- HgMnO$_3$ (Pm$\bar{3}$m): DFT (r2SCAN) (remark: doubtful) density of states N(E) averaged over approximately E$_F$ ± 0.4 eV 0.160 states/eV per atom, spin polarisation in the vicinity of the Fermi level 19.34 %
- ullmannite nickel antimony sulfide, Pb substitutional on Sb, 25% Pb: rSCAN density of states N(E) averaged over approximately E$_F$ ± 0.4 eV 0.454 states/eV per atom
- CoPtNi (P3m1), Pd substitutional on Ni, 25% Pd: WC density of states N(E) averaged over approximately E$_F$ ± 0.4 eV 1.122 states/eV per atom, spin polarisation in the vicinity of the Fermi level -64.91 %, total magnetic moment per cell 10.82 μ_B, largest single-site spin moment (m$_{max}$) 1.845 μ_B
- AlCu (R$\bar{3}$m), Fe substitutional on Cu, 1 in 16: DFT-LDA density of states N(E) averaged over approximately E$_F$ ± 0.4 eV 0.370 states/eV per atom, spin polarisation in the vicinity of the Fermi level -6.94 %, total magnetic moment per cell 0.905 μ_B, largest single-site spin moment (m$_{max}$) 0.927 μ_B
- TaPtS3Se (P3m1), As substituting for S (site 2 of 3), 1 in 12: PBE+D3(BJ) density of states N(E) averaged over approximately E$_F$ ± 0.4 eV 0.379 states/eV per atom
- Nb$_2$WCo$_9$ (R3m): DFT (r2SCAN) density of states N(E) averaged over approximately E$_F$ ± 0.4 eV 0.835 states/eV per atom
- Pt$_5$Ni$_3$Ge$_2$Si$_6$ (Pm): DFT (r2SCAN) density of states N(E) averaged over approximately E$_F$ ± 0.4 eV 0.280 states/eV per atom
- Li$_{15}$Si$_4$ (I$\bar{4}$3d), As substitutional on Si, 1 in 8: DFT (PBEsol) (remark: doubtful) density of states N(E) averaged over approximately E$_F$ ± 0.4 eV 0.192 states/eV per atom
- Mg$_2$Pr (Fd$\bar{3}$m): DFT (PBE) (remark: doubtful) density of states N(E) averaged over approximately E$_F$ ± 0.4 eV 2.311 states/eV per atom, spin polarisation in the vicinity of the Fermi level 61.20 %
- NbWO$_4$ (P$\bar{6}$m2), Ta substitutional on Nb, 1 in 4: DFT-LDA density of states N(E) averaged over approximately E$_F$ ± 0.4 eV 0.326 states/eV per atom
- MgLaGa (P31m): DFT (r2SCAN) density of states N(E) averaged over approximately E$_F$ ± 0.4 eV 0.420 states/eV per atom
- CuCr$_2$Se$_4$ (I4$_1$/amd), Sb substitutional on Cu, 1 in 4: BLYP (remark: doubtful: the average over energy may be far from the value at the Fermi level itself, and can even change the other way) density of states N(E) averaged over approximately E$_F$ ± 0.4 eV 0.259 states/eV per atom